Calculated properties

r²SCAN gives Si impurity at the Sigma 11 (113) symmetric tilt boundary about [1-10] in fcc Rh (one solute per 0.84 nm² of boundary area) (remark: not checked against measurements) a surface segregation energy from a substitutional site in bulk Rh, solute left at its as-cleaved site (negative if bound) of -0.84 eV.